Calculated properties

Q: What does PET-OMat-S (machine-learned potential) give for Ta2Cu3 (I4/mmm)?
A: The bulk modulus is 164 GPa.